Calculated properties

Q: What does transition-state theory on ωB97M-V//r²SCAN+rVV10 give for the reaction [C4H9O3P]H* + Hf(OtBu)4 → [C4H9O3P]Hf(OtBu)3* + tBuOH (Hf(OtBu)4 = tetrakis(tert-butoxo)hafnium) at a full inhibitor layer of butylphosphonic acid (bound by BuPO3H2 + OH* → PC4H10O3* + H2O; 3.4 per nm²), less one molecule per cell, on amorphous SiO2 with 4.1 OH per nm² (1.45 nm² cell, gas at 10 Pa) (remark: not checked against measurements; a chelated product may be lower; an upper limit; one patch of a glass that a learned potential made; the slab has a lower form; with estimated vibrations)?
A: The log10(k_des/s⁻¹) of the gaseous product at 250 °C is 12.6.